Simulation summary

## Ge0.625Sn0.375S (Pnma), random alloy
HSE results
calculated band gap: 1.55 eV

## M-type LuTaO₄, Vac_Lu center
HSE results
transition level ε(3-/-) measured from the VBM: 1.42 eV
transition level ε(3-/-) measured down from the CBM: 4.30 eV

## Ba₇Sn(BO₃)₆ (R-3), (10-11) surface, terminated by BO over BaO₂, from the bulk band edges
r²SCAN results
VBM depth below vacuum: 5.78 eV

## B3 ZnO, Vac_Zn center, under the most favorable growth conditions for the defect
r²SCAN with HSE06 band edges results
ΔE_f(q = +2) with the Fermi energy at the VBM: 4.47 eV
ΔE_f(q = -1) with the Fermi energy at the VBM: 5.34 eV
ΔE_f(q = -2) with the Fermi energy at the VBM: 6.78 eV

## K₄BeP₂ (R-3m), Beᵢ center
DD-RSH-CAM results
remark: further charges may be stable
transition level ε(+/2+) measured from the VBM: 1.79 eV
transition level ε(+/2+) measured down from the CBM: 0.88 eV
transition level ε(0/+) measured from the VBM: 2.02 eV
transition level ε(0/+) measured down from the CBM: 0.65 eV

## Cs3TiCl6 (C2/c), (111) surface, ending in Cs over Cs and Cl
r²SCAN+U+rVV10 results
surface formation energy: 0.23 J/m2

## Rh2S3 (Pbcn), (010) surface, ending in S over 2 S
r²SCAN results
surface formation energy: 1.25 J/m2

## monoclinic HfO2 (P21/c)
r²SCAN results
closest Hf–O contact distance: 2.04 Å

## C₂₀H₂₈N₈Na₂NiO₆ (P-1)
r²SCAN+rVV10 results
exfoliation energy: 11.7 meV Å⁻²
exfoliation energy per atom: 15 meV/atom
monolayer E_vac − E_VBM: 4.63 eV
monolayer electron affinity: 1.65 eV

## Ba₂TiS₄ (P2₁/m), Ta_Ti center
HSE results
remark: further charges may be stable
transition level ε(0/+) measured from the VBM: 2.86 eV
transition level ε(0/+) measured down from the CBM: 0.44 eV

## SrLaSbTe (R3m), F_Te center, under the most favorable growth conditions for the defect
r²SCAN+rVV10 with HSE06 band edges results
formation energy ΔE_f with the Fermi level at the center of the bandgap: 0.84 eV

## V₂MoFe (Fm-3m), (111) surface, terminated by a half layer of Fe over V
r²SCAN results
isotropic part of the surface stress tensor (positive for tension): 1.0 N/m